First-principles data

We ran B2GP-PLYP-D3(BJ)//ωB97X-D3(BJ) on gaseous NbOF2⁻ (singlet, anion of: difluorooxoniobium) and found that its ΔE_elec(triplet − singlet) is 0.29 eV.
When an orthorhombic (Pca2_1) Hf0.5Zr0.5O2(111) ferroelectric capacitor with Ru(0001) electrodes at zero bias (6 cation planes thick, ordered alloy, hcp Ru strained to fit the film, abrupt single-domain model, polarization counted from cubic fluorite, with 1/2 O removed for each outermost cation at its top interface, polarized toward the top interface) is calculated with PBEsol on r2SCAN+rVV10 geometries (remark: not checked against measurements), the out-of-plane electric field E_z inside the film (negative if antiparallel to P) is -0.9 MV/cm.
When the reaction RuO4 → RuO4* (in which the surface's Si-N bond parts) at a full inhibitor layer of HCOOH (bound by HCOOH + NH2* → CHO2* + NH3; 4.3 per nm²), less one molecule per cell, on amorphous Si3N4 surface with 4.3 NH2 nm⁻² and 4.3 NH nm⁻² (at a gas pressure of 10 Pa, in a 1.16 nm² simulation cell) is calculated with transition-state theory on HSE06-D3(BJ)//r2SCAN+rVV10 (remark: not checked against measurements; a higher saddle may lie on the way; from a constrained structure, not a true saddle; its edge-sharing tetrahedra may be unusually reactive; one patch of a glass that a learned potential made; the slab has a lower form; with estimated vibrations), the lg(k/s⁻¹) for the reaction starting from the adsorbed state, 250 °C is -6.7.
When O solute at an asymmetric (9 -5 -4 -3)/(-3 8 -5 -7) boundary (θ = 77°) in HCP Ru (minimum-energy arrangement found, solute density 2.17 atoms nm⁻²) is calculated with GGA-PBEsol (remark: not checked against measurements; the solute changed the boundary's structure), the Ē_seg per solute atom from the most stable bulk Ru site, negative if bound is -2.67 eV.
We ran r2SCAN+rVV10 on initially bare NiSi(010), in the setting Pnma, whose b is the shortest axis, after adsorbing 14.2 F per nm² (1.13 nm² cell) (remark: a rebuilt layer, which a real surface needn't reach; the starting surface has a lower form) and found that its N_broken (back bonds, per cell) is 16.
When the reaction cyclo[CCCH2CH2CCCH2CH2]* → cyclo[CCCH2CH2CCCH2CH]* + H* on Ir(211) is calculated with RPBE//rev-vdW-DF2 (remark: not checked against measurements), the reaction energy with each species adsorbed separately is -0.39 eV.
When an O atom (bonded to S; one of 2 alike) of gaseous sulfur dioxide (SO2) (isolated molecule) is calculated with r2SCAN+rVV10, the O-S bond distance is 1.44 Å.
When an arsenic interstitial in YAG (YAG) is calculated with r2SCAN with HSE06 band edges (remark: a lower state may be missing; the host's gap may be too narrow), the transition level (+1/−1) above E_v is 4.44 eV and the transition level (+1/−1) below E_c is 1.81 eV.
We ran CCSD(T)//ωB97X-D3(BJ) on the gas-phase dissociative ionization e⁻ + MoSCl3 → MoCl3⁺ + S + 2 e⁻ (remark: not checked against measurements; some of this molecule's thresholds have a large triples correction) and found that its thermodynamic energy threshold E_thr at 0 K is 13.09 eV.
When the P21/c monoclinic phase of HfO2 with Dy dopants at 12.5% of cation sites and charge-neutralizing O vacancies at 3.12% of sites (relaxed lattice parameters and positions (zero stress), one Hf28Dy4O62 SQS, no configurational averaging) is calculated with r²SCAN (remark: not checked against measurements), the energy above the polar orthorhombic phase (Pca2_1) is -34.1 meV per formula unit.
When interstitial Cl in loosely packed, low-density amorphous InGaZnO4 (5.24 g/cm³) (mean over sites, E_F = E_c, versus ½Cl2) is calculated with HSE (remark: a learned potential made the glass; not checked against measurements), the charged-state formation energy (q = -1) is -1.37 eV.
When the reaction cyclo[CCHCHCHCH]* → CHCHCHCHC* on Rh(111) is calculated with optB88-vdW//rev-vdW-DF2 (remark: not checked against measurements), the reaction energy with each species adsorbed separately is -0.51 eV.
We ran r²SCAN on polar Pca2₁ ZrO2 with cation-site fractions of 12.5% Sc and 12.5% Nb (zero external stress, one Zr24Sc4Nb4O64 SQS supercell, one domain, index 1 for the long axis and 3 for the polar axis, pointing along P relative to fluorite) (remark: not checked against measurements) and found that its second-order elastic constant C44 is 82 GPa, its second-order elastic constant C55 is 75 GPa and its second-order elastic constant C66 is 114 GPa.
When the reaction HfI4 → HfI3* + I* on bare Mo(110) (1.12 nm² cell) is calculated with optB88-vdW//r2SCAN+rVV10 (remark: not checked against measurements; the path is probably at a poor site), the energy change from isolated reactants to adsorbed products, surface annealed is -4.69 eV.
We ran PBE0-D3(BJ)//ωB97X-D3(BJ) on the gas-phase ion-pair formation e⁻ + CrO2H(OiPr) → CrO2(OiPr)⁺ (rearranged) + H⁻ + e⁻ (remark: not checked against measurements) and found that its thermodynamic energy threshold E_thr at 0 K is 9.81 eV.
We ran r2SCAN ΔSCF on r2SCAN+rVV10 geometries on an O atom (bonded to H and O, and to Ru of the surface) of intact adsorbed H2O2 on bare RuAl(110) (coverage 1.00 per nm²) (remark: not checked against measurements; at best metastable, as a reacted form is lower) and found that its O 1s binding energy shift vs. O bound to H and O in gaseous H2O2, after adding the work function of the adsorbate-free surface is -2.93 eV, its initial-state part of the O 1s shift (relative to O bonded to H and O in gaseous H2O2, after adding the adsorbate-free surface's work function) is 1.58 eV and its final-state (screening) part of the O 1s shift (relative to O bonded to H and O in gaseous H2O2, after adding the adsorbate-free surface's work function) is -4.51 eV.